DFT results

MgHf₃Ru₄ (space group No. 123) by r²SCAN => C11 359 GPa, C12 106 GPa, C13 93.0 GPa, C33 308 GPa, C44 73.3 GPa, C66 89.0 GPa
CsRbSiTeS2 (space group C2/m) by r2SCAN+rVV10 => mean Bader basin volume V_Bader of Cs 39.6 Å3, mean Bader basin volume V_Bader of Rb 29.9 Å3, mean Bader basin volume V_Bader of Si 8.9 Å3, mean Bader basin volume V_Bader of Te 53.0 Å3, mean Bader basin volume V_Bader of S 37.3 Å3
Al₇C₃N₃ (space group No. 186) by r²SCAN => σ_abs/V for a small spherical nanoparticle in water at λ = 400–700 nm 1.7 μm²/μm³, σ_abs/V for a small spherical nanoparticle in water at λ = 700–1350 nm 1.0 μm²/μm³
CsSmSiS₄ (space group No. 19) by r2SCAN+rVV10 => C11 48.2 GPa, C12 15.5 GPa, C13 12.1 GPa, C22 67.0 GPa, C23 11.7 GPa, C33 49.5 GPa
Y6Ge2PSe3 (space group C2/m) by r²SCAN => σ_abs/V for a small spherical nanoparticle in water at λ = 400–700 nm 14 μm²/μm³, σ_abs/V for a small spherical nanoparticle in water at λ = 700–1350 nm 5.7 μm²/μm³
Mn2Ni4Zn2C (space group I4/mmm) by r²SCAN => n(C 2p) per atom summed over filled states 3.6, centroid of the occupied C 2p PDOS (EF = 0) -5.26 eV
Nb3CrRu2 (space group Cmmm) by r²SCAN => mean Bader basin volume V_Bader of Nb 13.9 Å3, mean Bader basin volume V_Bader of Cr 13.1 Å3, mean Bader basin volume V_Bader of Ru 18.7 Å3
K2NaAs (space group P63/mmc) by r2SCAN+rVV10 => closest Na–As contact distance 3.06 Å, nearest-neighbour spacing d(K–K) 3.43 Å